First-principles data

1. HfZn$_{2}$SiO$_{6}$ (R3): HISS mean electron mass 0.41 electron masses
2. Ga$_{2}$TeSe$_{4}$ (I4/m), +2% uniaxial strain along [001]: r2SCAN meta-GGA mean electron mass 0.25 electron masses
3. C$_{6}$H$_{18}$N$_{8}$O$_{6}$Se$_{2}$ (P$\bar{1}$): OFR2 mean electron mass 2.14 electron masses
4. HgZnCuBSe$_{4}$ (I$\bar{4}$): rSCAN mean electron mass 0.09 electron masses
5. lutetium oxide bromide (Pmmn), on the lattice of ScOBr: rVV10 mean electron mass 0.50 electron masses
6. Al7P6Sb (Cm), +1.5% uniaxial strain along [010], other dimensions held: BEEF-vdW mean electron mass 0.35 electron masses
7. Ba3SrO4 (Cmmm): r2SCAN meta-GGA (remark: doubtful) mean electron mass 0.52 electron masses
8. SnZrLaKO$_{6}$ (I$\bar{4}$), +1% biaxial strain in the (110) plane: r2SCAN meta-GGA (remark: doubtful) mean electron mass 0.79 electron masses